{"compound": "InGaZnO4", "space_group": "P2/m", "system": "W on Ga's site, Ga and Zn ordered in rows, charge +2, spin 1/2, about Cs symmetry, nucleus: In with 6 O at 2.12 to 2.29 Å, 3.69 Å from the atom with the most spin, mean of 2 alike", "method": "HSE", "remark": "sensitive to the k-mesh; the isotropic part lacks core polarization", "A(¹¹⁵In) principal value (smallest in magnitude) [MHz]": 35.6, "principal ¹¹⁵In hyperfine coupling constant of intermediate magnitude [MHz]": 35.8, "A(¹¹⁵In) principal value (largest in magnitude) [MHz]": 40.2}
{"compound": "bixbyite In2O3", "space_group": "Ia-3", "system": "Ti on In's site next to interstitial O, charge +2, spin 1/2, on the In site with 6 O at a mean 2.19 Å, about C1 symmetry, nucleus: In with 6 O at 2.10 to 2.31 Å, 4.52 Å from the atom with the most spin", "method": "HSE", "remark": "the isotropic part lacks core polarization", "A(¹¹⁵In) principal value (smallest in magnitude) [MHz]": -11.2, "principal ¹¹⁵In hyperfine coupling constant of intermediate magnitude [MHz]": -11.2, "A(¹¹⁵In) principal value (largest in magnitude) [MHz]": -11.6}
{"compound": "zinc blende indium monophosphide", "space_group": "No. 216", "system": "defect pair of a C-on-P substitution and a C-on-P substitution, charge +1, spin 1/2, about Cs symmetry, nucleus: In with 3 P at 2.55 to 2.60 Å, with the most spin, mean of 2 alike", "method": "HSE", "remark": "this charge is never the stable one; the isotropic part lacks core polarization", "A(¹¹⁵In) principal value (smallest in magnitude) [MHz]": 930, "principal ¹¹⁵In hyperfine coupling constant of intermediate magnitude [MHz]": 938, "A(¹¹⁵In) principal value (largest in magnitude) [MHz]": 1087}